When the titanium–zirconium neutral-atom pair in isolation (lowest-lying state found, measured from the free-atom dissociation limit) is calculated with scalar-relativistic CCSD(T) (remark: not checked against measurements), the energy relative to the separated atoms at R = 1.4 Å is 15.69 eV, the energy relative to the separated atoms at R = 1.5 Å is 8.342 eV and the energy relative to the separated atoms at R = 1.8 Å is -0.414 eV. When the reaction ZrCp2* + H* → Zr(Cp)* + CpH* on Si-terminated ZrSi2(021) (axes c < a < b) is calculated with optB88-vdW//rev-vdW-DF2 (remark: the same calculation in rev-vdW-DF2 missed its lab check; the path may rise further; only an estimate, as no saddle converged), the activation barrier with respect to the separately adsorbed reactants is 1.84 eV. We ran r2SCAN+rVV10 on the band of the skeletal bend at C bonded to three C and N (mixed with the C-C stretch of CH3 bonded to C; rock of CH3 bonded to C; the highest in wavenumber of 3 such; 5 modes per cell) at the reacting site after the step O-H* + Mo(NtBu)2(NMe2)2 → O-Mo(NtBu)2(NMe2)* + HNMe2 on (101) surface of α-cristobalite SiO2 with 4.9 Q³ silanols/nm² (1.6 nm² surface cell) (remark: not checked against measurements; the product may have lower forms) and found that its infrared intensity per cell for polarization perpendicular to the surface is 17 km/mol. We ran rev-vdW-DF2 on clean NiSi(010) with adsorbed ZrCl4, face indexed in Pnma with b the shortest axis (molecular adsorption, coverage 0.89 nm⁻²) (remark: may include a relaxation of the slab itself; the thin slab distorts; the surface is metastable, as it has a lower form; a bond of the surface opens) and found that its shortest bond from adsorbate Zr to surface Ni is 2.88 Å. When perovskite SrTiO3 with 2 Hf for Ti in 8 formula units (one quasi-random cell, stress-free, space group Cmc21, pseudocubic axes a ≤ b ≤ c, single domain at 0 K and fixed strain) is calculated with DFT-LDA (remark: the same calculation in r2SCAN+rVV10 missed its lab check; a very soft mode makes the permittivity uncertain along one axis; functionals give different space groups; the cell is polar, so this may be a frozen ferroelectric's response; omits the quantum motion that keeps real SrTiO3 non-polar), the lowest principal static dielectric constant is 61.7, the second-largest principal static dielectric constant is 192 and the maximum static dielectric eigenvalue ε_max is 620. When an O atom (bonded to 1 In and 3 Zn; 3.91 Å from the defect) at an O vacancy (charge +2; the missing O was bonded to 2 In and 2 Zn; nearest metals In at 1.6 Å, Zn at 2.8 Å, In at 2.8 Å, Zn at 3.2 Å and Zn at 3.2 Å) in In-Zn-O in the amorphous phase (In:Zn at. ratio 1:3) is calculated with r2SCAN meta-GGA (remark: not checked against measurements; a learned potential made the glass; includes a lasting rearrangement of the glass; without the cell's charged background, about 0.2 eV higher per unit of positive charge; with the core hole its sign may differ), the initial-state chemical shift of the O 1s binding energy from its mean in the defect-free film is 0.26 eV and the change in the atom's initial-state O 1s binding energy on introducing the defect is 0.23 eV. When an O atom (bonded to 2 In and 2 Ga; 2.61 Å from the defect) at an O vacancy (charge 0; the missing O was bonded to 1 In and 2 Ga; nearest metals Ga at 1.7 Å, In at 1.9 Å, Ga at 2.4 Å, In at 3.3 Å and Ga at 3.4 Å) in a-InGaZnO4 (cooling rate 3 K/ps) is calculated with LAK on r2SCAN geometries (remark: such values missed their lab check; a learned potential made the glass), the ¹⁷O quadrupole coupling constant (C_Q) is -4.03 MHz. When interstitial B in zinc-blende SiGe (F-43m) (an ordered alloy, charge 0, spin 1/2, about Cs symmetry, nucleus: Si with 4 Ge at 2.37 to 2.40 Å, 5.5 Å from the atom with the most spin, mean of 2 alike) is calculated with r2SCAN on HSE06 geometries (remark: this charge is never the stable one; the isotropic part lacks core polarization), the isotropic hyperfine interaction with the ²⁹Si nucleus is -22.3 MHz and the anisotropic ²⁹Si hyperfine constant b (A∥ = a + 2b) is -1.46 MHz. When O out-diffusion at the Ir(111) surface (subsurface (up to 2.15 Å deep) → surface, most stable site of each, for the weakest-bound O at 10.3 atoms/nm² (6/cell), others still adsorbed) is calculated with RPBE + harmonic transition-state theory on rescaled rev-vdW-DF2 geometries and vibrations (remark: not checked against measurements; the saddle leads to a state with a displaced host atom), the log₁₀(k/s⁻¹) at 200 °C is 11.3, the log₁₀(k/s⁻¹) at 300 °C is 11.6 and the log₁₀(k/s⁻¹) at 400 °C is 11.9. When an adlayer of cymene on Ru(10-15) (1.69 nm² cell, cymene: p-cymene) is calculated with r2SCAN+rVV10//rev-vdW-DF2 (remark: not checked against measurements), the average binding energy per adsorbate at 0.6 per nm², with negative meaning bound is -3.37 eV, the average binding energy per adsorbate at 1.2 per nm², with negative meaning bound is -3.06 eV, the average binding energy per adsorbate at 1.8 per nm², with negative meaning bound is -2.91 eV and the average binding energy per adsorbate at 2.4 per nm², with negative meaning bound is -2.35 eV. When gaseous SnMe2(NH2) (name: amidodimethyltin) is calculated with r2SCAN-D4//ωB97X-D3(BJ) (remark: not checked against measurements), the vertical ionization energy is 7.03 eV, the IP_ad is 6.29 eV, the vertical electron affinity (VEA) is 0.83 eV, the adiabatic electron affinity is 1.53 eV and the vertical photodetachment energy of the anion is 2.07 eV. We ran transition-state theory on ωB97M-V//r2SCAN+rVV10 on aniline adsorbed on amorphous Al2O3 with 7.2 F per nm² (1.11 nm² cell, gas at 10 Pa) (remark: not checked against measurements; includes a rearrangement of the surface; one patch of a glass that a learned potential made; the slab has a lower form) and found that its log₁₀ of the equilibrium fractional surface coverage of the undissociated molecule at 250 °C, reactions excluded is 0.0. When an O atom (bonded to 2 In and 2 Zn; 2.75 Å from the defect) at an O vacancy (charge +2; the missing O was bonded to 1 In and 3 Zn; nearest metals Zn at 2.0 Å, Zn at 2.3 Å, In at 2.4 Å, Zn at 2.6 Å and Zn at 3.3 Å) in a-InGaZnO (In:Ga:Zn = 1:1:4) is calculated with r2SCAN meta-GGA (remark: not checked against measurements; a learned potential made the glass; without the cell's charged background, about 0.2 eV higher per unit of positive charge; with the core hole its sign may differ), the initial-state chemical shift of the O 1s binding energy from its mean in the defect-free film is 0.65 eV and the change in the atom's initial-state O 1s binding energy on introducing the defect is 0.61 eV. When one CO molecule in OH-containing amorphous SiO2 (OH/Si molar ratio 1/6, cell composition Si36O75H6) (at the bottleneck of one simulation cell, centered 2.35 Å from the nearest atom of the unperturbed glass, shortest guest–host contact C···O 2.55 Å) is calculated with transition-state theory on r2SCAN+rVV10 (remark: not checked against measurements; the glass is a bond-switching model; one of the path's saddles is unconfirmed, so the barrier may be too low; uncertain by an order of magnitude or more; a real film may be far more permeable), the log₁₀[P/(mol m⁻¹ s⁻¹ Pa⁻¹)] (that cell, dilute gas, 25 °C) is -20.4, the log₁₀[P/(mol m⁻¹ s⁻¹ Pa⁻¹)] (that cell, dilute gas, 200 °C) is -18.5 and the log₁₀[P/(mol m⁻¹ s⁻¹ Pa⁻¹)] (that cell, dilute gas, 400 °C) is -17.5. When an isolated pair of neutral Li and K atoms (lowest electronic state found, relative to the separate atoms) is calculated with scalar-relativistic Hartree-Fock (remark: not checked against measurements), the energy relative to the separated atoms at R = 0.25 Å is 957.0 eV, the energy relative to the separated atoms at R = 0.3 Å is 660.4 eV, the energy relative to the separated atoms at R = 0.35 Å is 466.6 eV, the energy relative to the separated atoms at R = 0.4 Å is 337.5 eV, the energy relative to the separated atoms at R = 0.45 Å is 250.4 eV and the energy relative to the separated atoms at R = 0.5 Å is 190.7 eV. We ran r2SCAN meta-GGA on an O atom (bonded to 1 In and 4 Zn; 4.00 Å from the defect) at an O vacancy holding one H (charge +1; as H on metal; the missing O was bonded to 1 In and 3 Zn; nearest metals Zn at 1.9 Å, Zn at 2.0 Å, Zn at 2.2 Å, In at 2.4 Å and Zn at 3.0 Å) in In-Zn-O in the amorphous phase (In:Zn at. ratio 1:1) (remark: not checked against measurements; a learned potential made the glass; without the cell's charged background, about 0.2 eV higher per unit of positive charge; with the core hole its sign may differ) and found that its initial-state chemical shift of the O 1s binding energy from its mean in the defect-free film is -0.45 eV and its change in the atom's initial-state O 1s binding energy on introducing the defect is -0.08 eV.